First-principles data

Within hybrid DFT (HSE06), Cl on O's site next to a vacancy of Al in α-Al2O3 in R-3c (charge -1, spin 1/2, about C1 symmetry, nucleus: Al with 6 O at 1.82 to 1.99 Å, 1.93 Å from the atom with the most spin) (remark: the sign means little, as η is near 1) is found to have a quadrupole coupling eQVzz/h of ²⁷Al of 3.02 MHz and a field-gradient asymmetry η of 0.94. Within hybrid DFT (HSE06), N_{Al} in wurtzite AlN in P6_3mc, #186 (charge +3, spin 1/2, about Cs symmetry, nucleus: Al with 4 N at 1.87 to 1.91 Å, 1.91 Å from the atom with the most spin) is found to have a quadrupole coupling eQVzz/h of ²⁷Al of 5.63 MHz, a field-gradient asymmetry η of 0.46, a net spin on the atom (in its Voronoi cell) of 0.002 electrons, a net s spin on the atom (in its PAW sphere) of -0.003 electrons, a net p spin on the atom (in its PAW sphere) of -0.005 electrons and a net d spin on the atom (in its PAW sphere) of 0.004 electrons.